Computed values

Task: estimate the revTPSS result for rhombohedral SrPd₂Sb in R3̄m, rhombohedral.
Answer: DOS within ~0.2 eV of EF 0.435 states/eV per atom and average electron speed at the Fermi level 6.078 10⁵ m/s